Q: What does r2SCAN+rVV10 give for GaMe3 adsorbed on fluorinated wurtzite ZnO(0001), with 5.6 bridging F per nm² (coverage 0.92 per nm², intact) (remark: the slab has an unscreened polarization field)?
A: The shortest Ga(adsorbate)-F(surface) bond length is 2.06 Å and the largest change in Ga–C bond distance upon adsorption is 0.044 Å.